First-principles data

## Y₄GaScN₆ (C2/m)
PET-MAD-S 1.6 (machine-learned potential) results
θ_D^el: 548.6 K

## Cu₇Al (Fm3̄m), neutral H interstitial, 32-atom cell
r²SCAN+D3(BJ) results
electronic density of states near the Fermi level (within about 0.4 eV): 0.268 states/eV per atom